compound	case	functional	remark	result
α-cristobalite SiO₂(101) surface with a single-silanol density of 4.9 nm⁻²	reaction O-Hf(C5H5)(NMe2)2* + iPrOH → O-Hf(C5H5)(NMe2)(OiPr)* + HNMe2 (co-reactant's ligand exchange; following O-H* + HfCp(NMe2)3 → O-Hf(C5H5)(NMe2)2* + HNMe2; the grafted Hf is bonded to one O of the surface), surface cell area 1.63 nm²	r2SCAN+rVV10	this method missed its lab check on barriers; a higher saddle may lie on the way; a lower path may exist	activation barrier (from the adsorbed state) 0.86 eV; transition-state energy (relative to the separated reactants) -0.09 eV
Si(001)-(2×1):H surface, apart from the reacting sites	reaction Cl* + H* → HCl(g) (recombinative desorption; both atoms leave one Si atom) with both atoms from the first of two neighbouring top atoms that aren't dimerised (SiH-Cl and SiH-H), surface cell area 2.36 nm²	ωB97M-V//r2SCAN+rVV10 with a CCSD(T) cluster correction	r2SCAN+rVV10 missed its lab check on barriers	activation barrier 2.96 eV; reverse barrier (from the adsorbed products) 0.58 eV